DFT results

Q: What does r²SCAN give for Li₄Ga₃AlGe₄ in I4̄2m, No. 121?
A: The theoretical Eg (direct) is 0.37 eV.

Q: What does r²SCAN give for Ti₂MoFe₆ in P6₃/mmc, No. 194?
A: The calculated density is 7.40 g/cm3, the decomposition energy ΔEd (compound minus competing phases) is 75 meV/atom, the cohesive energy of the solid is 4.85 eV atom⁻¹ and the electronic density of states at the Fermi level N(EF) is 0.65 per eV per atom.

Task: estimate the r2SCAN+U result for MnF₂ in Pbcn, No. 60.
Answer: largest atom-resolved magnetic moment 4.23 μ_B, spontaneous magnetization 0.00 T and ferromagnetic stabilization energy relative to the lowest competing magnetic order -18 meV per magnetic atom
In experiments on MnF2 (rutile, P42/mnm), the ordered moment is 5 μB (for Mn).

Task: estimate the diffusion Monte Carlo on cohesion (with LDA's fixed nodes, against r2SCAN) result for RbSbO₃ in R3̄, No. 148.
Answer: DMC correction to E_coh 0.12 eV atom⁻¹

Task: estimate the r²SCAN result for MnIr₃Ga₂ in P3̄m1, No. 164.
Answer: calculated density 15.39 g/cm3, decomposition energy ΔEd (compound minus competing phases) -12 meV/atom, cohesive energy of the solid 5.55 eV atom⁻¹ and electronic density of states at the Fermi level N(EF) 0.24 per eV per atom

Task: estimate the r2SCAN+U result for ZnFeInO₄ in P2/m, No. 10.
Answer: enthalpy of formation -1.79 eV atom⁻¹

Task: estimate the r²SCAN result for Zn3GaN3 in Cm.
Answer: net magnetization 0.00 μB per atom

Q: What does r2SCAN+DMFT at 600 K with a fixed double counting, paramagnetic give for NbFe₂ in Fd3̄m, No. 227 (double counting: fixed, bands: r2scan, kelvin: 600)?
A: The theoretical paramagnetic-phase band gap from dynamical mean-field theory is 0.0 eV, the largest PM-state long-lived site magnetic moment along one axis calculated with DMFT is 0.66 μ_B and the maximum instantaneous local moment along a single axis (DMFT) is 1.93 μ_B.

Task: estimate the r²SCAN result for Ru₃Pt₃Ga in P3m1, No. 156.
Answer: enthalpy of formation -0.22 eV atom⁻¹

Task: estimate the r²SCAN result for V3Fe5Zn2 in P4mm.
Answer: net magnetization 0.64 μB per atom

Q: What does HSE06 give for cryolite-type Na₃NiF₆?
A: The theoretical Eg (direct) is 3.18 eV.

Q: What does r2SCAN+rVV10 give for Au2HfS3 in P21/m?
A: The volume per atom is 21.5 Å^3/atom.

Q: What does r²SCAN give for Mn5AgGe4 in R-3?
A: The calculated density is 7.34 g/cm3, the decomposition energy ΔEd (compound minus competing phases) is 63 meV/atom, the cohesive energy of the solid is 3.55 eV atom⁻¹ and the electronic density of states at the Fermi level N(EF) is 0.43 per eV per atom.

Q: What does AFQMC on cohesion (with the RPA's size correction) give for chalcopyrite CdGeAs2 in I-42d?
A: The AFQMC atomization energy per atom is 2.88 eV atom⁻¹ and the fraction of the cohesive energy due to electron correlation is 58 %.

Q: What does r²SCAN give for Ca₄Ga₂SnN₆ in C2/m, No. 12?
A: The enthalpy of formation is -0.78 eV atom⁻¹.

Task: estimate the HSE06 result for Mg₅Fe₂O₈ in P3̄m1, No. 164.
Answer: largest atom-resolved magnetic moment 3.66 μ_B, spontaneous magnetization 0.00 T and ferromagnetic stabilization energy relative to the lowest competing magnetic order -221 meV per magnetic atom

Q: What does r2SCAN+rVV10 give for RuIr₂O₇ in P2₁2₁2, No. 18?
A: The calculated density is 9.49 g/cm3, the decomposition energy ΔEd (compound minus competing phases) is 20 meV/atom, the cohesive energy of the solid is 5.14 eV atom⁻¹ and the electronic density of states at the Fermi level N(EF) is 0.48 per eV per atom.

Task: estimate the r²SCAN result for Co2Hf2NbN5 in P1.
Answer: enthalpy of formation -1.08 eV atom⁻¹

Task: estimate the r2SCAN+rVV10 result for Y₃AlSb₄ in P6₃/mmc, No. 194.
Answer: enthalpy of formation -0.93 eV atom⁻¹

Task: estimate the the learned potential PET-MAD, at its own relaxed structure and not DFT's result for Zn₃P₂ in P4₂/nmc, No. 137.
Answer: equilibrium volume predicted by a machine-learned interatomic potential 18.06 Å^3/atom, formation energy ΔEf with structures relaxed and evaluated by a machine-learned interatomic potential -0.272 eV atom⁻¹ and formation energy with respect to competing phases, with relaxations and energies from the same ML interatomic potential 21 meV/atom
Measurements on Zn3P2 (tetragonal, P42/nmc) find a formation enthalpy of -159 kJ/mol (298 K).

Q: What does r2SCAN with spin-orbit coupling give for Bi2GeSe4 in R-3m?
A: The signed inversion gap at the r2SCAN level (positive if normal, negative if inverted) is 0.16 eV.

Task: estimate the r²SCAN result for Ta2Fe6C in I4/mmm.
Answer: magnetocrystalline anisotropy field from self-consistent r2SCAN calculations -14.1 T, hardness parameter κ from self-consistent r2SCAN calculations 0.00, theoretical limit of the maximum energy product (self-consistent r2SCAN) 0 kJ/m³ and r2SCAN saturation magnetization μ_0M_s 1.44 T

Q: What does r2SCAN+rVV10 give for Si2S5 in P1?
A: The enthalpy of formation is -0.64 eV atom⁻¹.

Q: What does r²SCAN give for ScTi₂N₂ in Immm, No. 71?
A: The enthalpy of formation is -1.70 eV atom⁻¹.